Simulation summary

SevenNet-l3i5 (machine-learned potential) predicts that Ge2ZrHfO6 [P4/mmm] has a lowest optical phonon at the zone centre (negative if imaginary) of -287.6 cm⁻¹.